Simulation summary

Compound; Space group; Case; Theory; Remark; Result; measured
Ta2Mo3S10; Cm, #8; -; HSE06+D3(BJ); -; calculated band gap 0.0 eV; -
Hf2ZrTiO8; C2/m, #12; neutral missing hafnium atom, 36-site supercell; HSE; -; "calculated widest gap near the Fermi level 1.996 eV; calculated gap between filled and empty levels 0.694 eV; net spin moment of the cell 4 μB; largest spin moment on one atom 0.602 μB"; -
GeSi3C; R3m, #160; -; vdW-DF3-opt2; -; density of states within about 0.4 eV of the Fermi level 0.113 states/eV per atom; -
MgGa2Al2; I4/mmm, #139; (100) surface, 10.3-Å-thick slab; PET-OMat-S (machine-learned potential); -; surface energy 0.7 J/m²; -
CaLa2CBi; P4/mmm; -; PET-OMat-S (machine-learned potential); -; bulk modulus 52 GPa; -
Fe2CoB2; P4/mbm, #127; (101) surface, 5.0-Å-thick slab; GGA-PBEsol; -; "mean distance to the nearest neighbour 1.950 Å; distance between the film's outermost nuclei 4.361 Å; shortest distance between two atoms 1.785 Å"; -
La4GaSn3; Pmm2, #25; -; GGA-PBEsol; -; density of states within about 0.4 eV of the Fermi level 0.863 states/eV per atom; -
LaScCu4; P6/mmm, #191; (10-10) surface, 11.0-Å-thick slab; rev-vdW-DF2; doubtful: it includes the strain energy of another functional's geometry; surface energy 1.5 J/m²; -
Hf3ZrO8; Pm, #6; -; rMS-RPBEl; doubtful: it includes the strain energy of another functional's geometry; energy of mixing from HfO2 and ZrO2 in the Pnma structure 0.670 meV/atom; -
cadmium oxide; P6_3/mmc, #194; (0001) surface, 4.7-Å-thick slab; PET-OMat-S (machine-learned potential); -; surface energy 0.4 J/m²; CdO (Fm-3m): mean surface energy = 0.5 J/m² (rough surface enthalpy from heat of dissolution of powder, heat of solution calorimetry)
Pb2SBr2; Cmcm, #63; -; LDA; -; electron effective mass 0.32 electron masses; -
rock-salt magnesium selenide; Fm-3m, #225; phosphorus-on-magnesium substitution, substituted fraction x = 1/16; SevenNet-0+D3(BJ) (machine-learned potential); doubtful; substitution energy 3.6 eV; -
titanium orthosilicate; P-42_1m, #113; (100) surface, 8.7-Å-thick slab; r²SCAN; -; calculated smallest direct gap 2.543 eV; -
Rb3SbF6; R3, #146; tin-on-antimony substitution, substituted fraction x = 1/4; vdW-DF2; -; "net spin moment of the cell 1 μB; largest spin moment on one atom 0.380 μB"; -
Li5CuO4; C2/m, #12; -; r²SCAN; -; "onset of strong absorption (10 per μm) 1.896 eV; reflectance at 589 nm 29.79 %; refractive index at 589 nm 2.800; extinction coefficient at 589 nm 1.230; refractive index at 193 nm 1.579; extinction coefficient at 193 nm 0.836"; -
ZnSiO3; R3m; -; r²SCAN; -; formation energy -2.2 eV per atom; ZnSiO3 (phase not stated): formation enthalpy = -306.95 kcal/mol (298 K)